Hf(OiPr)4 adsorbed on hydroxylated monoclinic HfO2(-111), with 2.3 terminal OH and 2.3 bridging OH per nm², coverage 0.57 per nm², intact
functional: r2SCAN+rVV10
remark: not checked against measurements; counts from the monomer, though the vapour can be largely dimers
adsorption energy (negative if bound): -4.26 eV